Q: What does TASK on r2SCAN geometries give for ZnO (P63mc) with Br on 1.39% of the O sites (5.9×10²⁰ cm⁻³) (periodic array of neutral dopants, at the undoped r2SCAN lattice, no spin-orbit coupling) (remark: the same calculation in HSE06 missed its lab check)?
A: The optical effective mass along c (undoped host with as many electrons in rigid bands) is 0.386 m_e and the optical effective mass perpendicular to c (undoped host with as many electrons in rigid bands) is 0.404 m_e.

Task: estimate the HSE06 ΔSCF on r2SCAN+rVV10 geometries result for a C atom (bonded to 3 H and C; one of 2 alike) of intact adsorbed iPrOH on clean Cu2O(111) slab (coverage 0.81 × 10¹⁴ cm⁻²) (remark: its lab check passed, but had no case like this; another termination may be more stable; the surface is metastable, as it has a lower form; includes a rearrangement of the slab).
Answer: core-level C 1s binding energy (from the vacuum level of the adsorbate-free surface, calibrated to one measured line) 290.34 eV

Q: What does DFT (PBEsol) give for the band of the Si-H stretch of SiH bonded to three Si (2 modes per cell) beside the reacting site before the step SiH2Cl2(g) → SiH2Cl* + Cl* (at two bonded surface atoms (bare Si and bare Ge)) on otherwise H-terminated Si(110) (1.3 nm² supercell) (remark: not checked against measurements; rough, from few k-points)?
A: The infrared intensity (per cell, summed over both in-plane directions) is 140 km/mol.

Q: What does r2SCAN ΔSCF on r2SCAN+rVV10 geometries give for a surface O atom (bonded to H and Si, and to Al of the adsorbate; level with the adsorbate-free surface's top heavy atom) beside intact adsorbed AlEt3 on dehydrated a-SiO2 (strained, exposed Si sites, 1.4 free OH nm⁻²) (coverage 0.69 × 10¹⁴ cm⁻²) (remark: its lab check passed, but had no case like this; one small patch, and a learned potential made the glass; the surface is metastable, as it has a lower form; at best metastable, as a reacted form is lower)?
A: The core-level O 1s binding energy (from the vacuum level of the adsorbate-free surface, calibrated to one measured line) is 539.61 eV, the core-level O 1s binding-energy shift (relative to the substrate's own line) is 1.44 eV, the initial-state part of the O 1s shift (relative to the substrate's own line) is 1.15 eV and the final-state (screening) part of the O 1s shift (relative to the substrate's own line) is 0.29 eV.

Q: What does PBE0-D3(BJ) on r2SCAN+rVV10 geometries give for the reaction La-O + NH3 → La-NH2 + H-O of one molecule with one La-O bond in amorphous La2O3 (at one 2.55 Å bond picked for a low transition state, with the attacked La bonded to 6 O, and the leaving O to 4 La at angles of 89°, 94° and 122° to the bond) (remark: a learned potential made the glass; the attacked bond doesn't fully break)?
A: The theoretical gap of the cell at Γ (at the transition state) is 5.64 eV and the theoretical gap of the cell at Γ (in the product) is 5.64 eV.

Q: What does harmonic transition-state theory on RPBE//rev-vdW-DF2 give for the formation of SiH3SiHSiH3* and H* from Si3H8* on the Co/Si-terminated CoSi(100) slab with Cl preadsorbed at an areal density of 8.5 nm⁻² (1.17 nm² surface supercell) (remark: the surface itself rearranges; the layer rearranges into a higher form than its reference, and a lower one may exist; the barrier may be too low, as DFT didn't follow the whole path)?
A: The log10 of the backward rate constant in s⁻¹ (300 °C, per site at unit coverages) is 7.8 and the log10 of the reaction probability per collision from the gas (300 °C, if the layer doesn't block it) is -31.3.

Task: estimate the r2SCAN meta-GGA result for an O atom (neighbours Ga at 1.87 Å (which has 4 O), Ga at 1.91 Å (4 O), Zn at 1.94 Å (4 O); 2.72 Å from the defect) at an O vacancy holding one H (charge 0; as H on metal; the missing O was bonded to 2 Ga and 1 Zn; nearest metals Ga at 1.6 Å, Zn at 1.8 Å, Ga at 3.0 Å, Zn at 3.3 Å and Ga at 3.4 Å) in amorphous Ga-Zn oxide (Ga:Zn = 2:1) (remark: not checked against measurements; a learned potential made the glass; this form is never the stable one in HSE06).
Answer: isotropic ¹⁷O hyperfine coupling -115 MHz, principal ¹⁷O hyperfine value (smallest in size) -100 MHz, principal ¹⁷O hyperfine value (middle in size) -101 MHz and principal ¹⁷O hyperfine value (largest in size) -144 MHz

Task: estimate the r2SCAN-D4/SMD//B3LYP-D4 result for the Sn-O bond-breaking reaction in aqueous etching of Sn silicate by the F⁻ ion (cluster model Sn(OH)3-OSi(OH)3) (3 additional explicit waters, etchant concentration 1 mol/L, via initial coordination of the entering group to the metal) (remark: this method missed its lab check; the change with temperature is unreliable; the metal has fewer neighbors than in many solids, so may react far more easily than its film; the metal may hold too few waters; ωB97M-V's barriers on metals are below measured ones; forms with a further bridge, which can be much lower, were left out).
Answer: log10 of the Eyring rate per bond in s⁻¹ (80 °C, 1 mol/L of etchant) 6.3

Task: estimate the HSE06+D3(BJ)//r2SCAN+rVV10 result for a 2-atom Ru cluster on hydroxylated monoclinic HfO2(-111), with 2.3 terminal OH and 2.3 bridging OH per nm² (lowest form found, unreacted with the surface) (remark: the same calculation in r2SCAN+rVV10 missed its lab check; the intact adatom is only metastable; rests on an intact structure that is metastable against reacting with the surface).
Answer: binding energy per atom against isolated adatoms (positive if bound) 0.15 eV and energy to detach one atom as an isolated adatom 0.30 eV

Task: estimate the r2SCAN+rVV10 result for the reaction Zr* + 4 F* + H(Me2amd)(g) → Zr vacancy + ZrF3(Me2amd)(g) + HF(g) (Me2amd = N,N'-dimethylacetamidinate) at a top Zr atom (originally bonded to 6 F; already out on the surface, 6.4 Å from its lattice site) on ZrO2(-111) (monoclinic, fluorinated surface, 18.0 F/nm²) (reconstructed surface, 1.33 nm² cell) (remark: this method missed its lab check on which materials etch; the surface has many rebuilt forms, and lower ones may exist; the surface is metastable, as it has a lower form).
Answer: overall reaction energy per atom removed 2.83 eV

Q: What does LAK on r2SCAN geometries give for an O atom (bonded to 2 Ga and 1 Zn at 1.86 to 2.01 Å) in amorphous gallium-zinc oxide (1:2 Ga:Zn) (quenched sample no. 7, free of defects) (remark: such values missed their lab check; a learned potential made the glass)?
A: The quadrupole coupling C_Q of ¹⁷O is 5.72 MHz.

Q: What does HSE06 hybrid DFT give for V on Si's site near the interface of SiO2 on the polar faces of 4H-SiC (1.3 Å into the 4H-SiC from interface 2, the C face, (000-1), of 4H-SiC against SiO2, at a site bonded to 4 C) (remark: one site in one model; one charge is only metastable; includes a wider rearrangement of the stack; not converged with the cell's size)?
A: The transition level above valence band of 4H-SiC (-1/-2) is 3.46 eV, the transition level below conduction band of 4H-SiC (-1/-2) is -0.32 eV, the transition level above valence band of amorphous SiO2 (-1/-2) is 5.82 eV, the transition level below conduction band of amorphous SiO2 (-1/-2) is 1.65 eV, the transition level above valence band of 4H-SiC (-1/-3) is 3.41 eV and the transition level below conduction band of 4H-SiC (-1/-3) is -0.27 eV.

Q: What does r2SCAN meta-GGA give for K on Ga's site in CuAu-ordered GaAlAs2 in P-4m2 (an ordered alloy) (remark: the spin is unsure)?
A: The unpaired electrons (charge +1) is 1, the unpaired electrons (charge -1) is 1, the unpaired electrons (charge -2) is 0.0, the local moment on the K atom (charge +1, in its PAW sphere) is 0.03 μB and the local moment on the K atom (charge -1, in its PAW sphere) is 0.02 μB.

Q: What does ωB97X-D3(BJ) give for the oxidative addition IrH(PF3)3(g) + HI(g) → IrH2I(PF3)3(g)?
A: The Hirshfeld charge on the Ir in the first reactant is -0.23 e, the I-H distance (reacting bond in the second reactant) is 1.61 Å, the I-H Mayer bond order (reacting bond in the second reactant) is 0.99 and the Hirshfeld charge on the I in the second reactant is -0.06 e.

Task: estimate the RPBE on r2SCAN geometries result for a neutral Al vacancy in OsAl in Pm-3m (rich limits set by the pure elements or spontaneous vacancies, ignoring other compounds) (remark: not checked against measurements; the vacancy reconstructs).
Answer: formation energy (Os-rich) 2.06 eV and formation energy (Al-rich) 2.78 eV

Q: What does BEEF-vdW on rev-vdW-DF2 geometries give for an ordered monolayer of the carboxylic acid C11H5F17O2 (R-COOH → RCOO* + H*, R = 1H,1H,2H,2H-perfluorodecyl, H* on a surface anion) on bare Ga2O3(010) in its β phase (coverage 2.91 molecules nm⁻², 2 per surface cell) (remark: not checked against measurements; the uncoated surface has a lower, rebuilt form)?
A: The reaction energy per molecule (from the uncoated surface and the gas, negative if favourable) is -3.06 eV.

Q: What does LC-ωPBE-D3(BJ)/SMD//B3LYP-D4 with no outer waters give for the aqueous conversion of [Cd(C2H4NO2)2(H2O)2] (distorted octahedral, singlet, ligand bound by 2 amine N and 2 carboxyl O) to [Cd(C2H4NO2)2(H2O)] (trigonal bipyramidal, singlet, ligand bound by 2 amine N and 2 carboxyl O) (balanced by liquid water; ligand, in any protonation state: glycinate) (remark: not checked against measurements)?
A: The standard Gibbs energy change at 25 °C is -0.8 kJ/mol.

Q: What does HSE06 on r2SCAN+rVV10 geometries give for a bilayer of GaSe-type Ga2SSe (S-Ga-Ga-Se from the bottom) on H-MoTe2 in AbA BaaB stacking (anion positions in capital letters, lowest plane first, strained to remove the lattice mismatch) (remark: not checked against measurements)?
A: The valence band maximum relative to the vacuum above (at K) is -5.057 eV, the share of the valence band maximum on layer 1 from the bottom is 100 %, the share of the valence band maximum on layer 2 from the bottom is 0.00 %, the conduction band minimum relative to the vacuum above (at K) is -3.709 eV, the share of the conduction band minimum on layer 1 from the bottom is 100 % and the share of the conduction band minimum on layer 2 from the bottom is 0.00 %.

Task: estimate the r2SCAN+rVV10 result for a loss peak (mostly the O-H stretch of OH bonded to Hf; the higher in wavenumber of 2 such) in the infrared difference spectrum (after less before, reacting groups only, field normal to the surface, 20 cm-1 line width) of the step O-H* + O-Hf(OH)3* → (O)2Hf(OH)2* + H2O (earlier: HfCl4 binds at O-H and loses Cl as HCl, then H2O replaces the grafted group's Cl with OH, releasing HCl (three times)) on hydroxylated α-Al2O3(0001), with 15.3 bridging OH per nm² (1.4 nm² cell) (remark: such values missed their lab check in r2SCAN+rVV10; the product may have lower forms).
Answer: harmonic wavenumber 3870 cm-1

Q: What does r2SCAN+rVV10//rev-vdW-DF2 give for AlH2(N(CH3)2) adsorbed on Al/Ru-terminated RuAl(110) (remark: the same calculation in rev-vdW-DF2 missed its lab check on binding energies; the slab's lower magnetic state isn't used)?
A: The harmonic free energy of adsorption at 10 Pa (200 °C) is -3.09 eV, the harmonic free energy of adsorption at 10 Pa (300 °C) is -2.84 eV and the harmonic free energy of adsorption at 10 Pa (400 °C) is -2.60 eV.

Task: estimate the ωB97M-V/SMD//B3LYP-D4 result for the wet-etch step in which aqueous OH⁻ breaks the Si-O bond of the SiO2 cluster model SiF3-OSiH3 (1 further explicit water, etchant at 1 mol/L, associative path) (remark: this method missed its lab check; with so few waters the separated reactants lie too high, so the etchant seems too reactive).
Answer: Gibbs energy of the reactant complex relative to the separated reactants (25 °C) 27.5 kJ/mol, Gibbs energy of the intermediate relative to the separated reactants (adduct, 25 °C) -111.1 kJ/mol, Gibbs energy of the second transition state relative to the separated reactants (Si-O breaks and H transfer, 25 °C) -25.0 kJ/mol and Gibbs energy of the product complex relative to the separated reactants (25 °C) -99.8 kJ/mol

Task: estimate the r2SCAN meta-GGA result for Y migration by the vacancy mechanism in Ti5Si3 in P63/mcm (on Ti's site, paired with a vacancy of Ti) (remark: not checked against measurements; an upper bound; activation energies built on it missed their lab check).
Answer: migration barrier (along [001]) 2.91 eV, upper bound on the migration barrier (in all three dimensions) 4.27 eV and top of the highest hop in which the guest moves (above the lowest guest-vacancy pair) 1.63 eV

Q: What does r2SCAN meta-GGA give for an ordered alloy with carbon at a site fraction x = 1/8 on the nitrogen sublattice of titanium nitride in #225 (neutral Ti8N7C cell of symmetry Fm-3m)?
A: The mean lattice constant a (of the host's cell) is 4.243 Å.

Q: What does r2SCAN molecular dynamics give for one impact of a neutral 25 eV Xe atom on clean W(110) surface (perpendicular incidence, nominal impact point 0.1 Å from the topmost W, incidence axis 0.10 Å from W in the top layer and 1.48 Å from W 2.1 Å below that layer, T_s = 0 K, depth zero at the host's topmost atom and increasing into the bulk) (remark: one trajectory, not a mean)?
A: The depth of the projectile (at 76.6 fs) is -1.79 Å, the depth of the projectile (at 111.5 fs) is -2.38 Å, the depth of the projectile (at 147.4 fs) is -3.05 Å and the depth of the projectile (at 183.4 fs) is -3.74 Å.

Q: What does optB86b-vdW on r2SCAN geometries give for a substitutional lanthanum atom in cubic gold in #225 (remark: not checked against measurements)?
A: The solution energy (against bulk La) is -1.88 eV.

Task: estimate the r2SCAN+rVV10//rev-vdW-DF2 result for N2H4 adsorbed on Rh(111) precovered with 2.5 Me-amd per nm² (1.57 nm² cell, Me-amd: N,N'-dimethylacetamidinate) (remark: the same calculation in rev-vdW-DF2 missed its lab check on clean surfaces; the slab's lower magnetic state isn't used; the clean surface's cell may differ in width).
Answer: change in adsorption energy from the clean surface (positive if weaker) 0.28 eV

Task: estimate the r2SCAN+rVV10 with HSE06 band edges result for Se on Te's site in ZnTe in F-43m (in the growth that favours it most, with chemical potentials relative to the elements of -0.59 eV for Se and 0 eV for Te) (remark: not checked against measurements).
Answer: formation energy with Fermi level at valence band top (charge 0) 0.15 eV and formation energy with Fermi level in mid gap 0.15 eV

Task: estimate the RPBE result for Nb at the Cu(111)/3C-SiC(111) coincidence interface with Si-terminated SiC (solute coverage 1 atom per 0.72 nm², 13:9 coincidence cell, 13.9° rotation, SiC strained -1.4% and -1.4%) (remark: not checked against measurements; an idealized interface, with no sites tried inside the SiC).
Answer: segregation energy from a substitutional site in bulk Cu (negative if bound) (most stable site) -1.14 eV

Task: estimate the r2SCAN with semicore states result for an In atom (bonded to 5 O at 2.08 to 2.19 Å) in amorphous indium gallium zinc oxide with an atomic ratio of In:Ga:Zn = 1:2:1 (quenched sample no. 5, free of defects) (remark: such values missed their lab check, which had only other elements; a learned potential made the glass).
Answer: quadrupole coupling C_Q of ¹¹⁵In 300 MHz

Q: What does HSE06 on r2SCAN geometries give for an O atom (bonded to 2 In and 1 Ga; 3.12 Å from the defect) at an O vacancy (charge 0; the missing O was bonded to 1 In and 2 Ga; nearest metals Ga at 1.5 Å, Ga at 1.7 Å, In at 2.2 Å, Ga at 3.5 Å and Ga at 3.6 Å) in amorphous In-Ga oxide (In:Ga = 1:5) (remark: such values missed their lab check; a learned potential made the glass)?
A: The quadrupole coupling C_Q of ¹⁷O is -3.21 MHz.

Task: estimate the harmonic transition-state theory on rev-vdW-DF2 result for NbF5* → NbF4* + F* on Si-terminated NbSi2(10-12) with 13.7 F nm⁻² preadsorbed (1.53 nm² surface supercell) (remark: this method missed its lab check on clean surfaces' barriers; the surface itself rearranges; an adsorbed state may be short-lived; it may split as it lands; the layer rearranges into a higher form than its reference, and a lower one may exist; may include a further rebuilding of the surface; no saddle, and the path may rise further; may be too fast, as any rise to the separated fragments isn't counted).
Answer: log10 of the forward rate constant in s⁻¹ (200 °C) -19.6, log10 of the forward rate constant in s⁻¹ (300 °C) -14.5 and log10 of the forward rate constant in s⁻¹ (400 °C) -10.9

Task: estimate the PBEsol ΔSCF on r2SCAN+rVV10 geometries result for an F atom (bonded to Ti, and to Ir of the surface; F-Ti 1.93 Å, F-surface Ir 2.14 Å) of intact adsorbed TiF4 on Ir(111), with a quarter layer of O in fcc hollows (2×2) (coverage 0.98 per nm²) (remark: its lab check passed, but had no case like this; partly dissociated, with a bond stretched by over 18%; a bond of the surface opens).
Answer: core-level F 1s binding energy (from the Fermi level, calibrated to one measured line) 683.69 eV